SevenNet-0+D3(BJ) (machine-learned potential) gives HfTiZr2S2Se6 (Pm) (1/1 SL) a cell volume per atom of 23 A^3/atom.
DFT (r2SCAN) predicts that Sr4GeSi3 (Pmm2) has a density of states within about 0.4 eV of the Fermi energy of 0.346 states/eV per atom.